Calculated properties

r2SCAN+rVV10 predicts that Sc4BiSbTe2 (P2/m) has an unscreened plasma energy of the conduction electrons of 4.02 eV, an unscreened plasma energy (minimum over polarisation directions) of 3.92 eV, a lowest plasmon excitation energy of 16.05 eV, a total solar absorptance of an opaque surface of 60 %, a visible light transmittance of a 10 nm film of 41 % and a spectral extent of optical hyperbolicity of 0.00 eV. DFT-r2SCAN gives Hf2ZrIr3 (Cmmm) an unscreened plasma energy of the conduction electrons of 5.71 eV, an unscreened plasma energy (minimum over polarisation directions) of 5.02 eV, a lowest plasmon excitation energy of 15.29 eV, a plasmonic figure of merit −ε′/ε″ at 633 nm of 0.11, a total solar absorptance of an opaque surface of 40 % and a visible light transmittance of a 10 nm film of 30 %.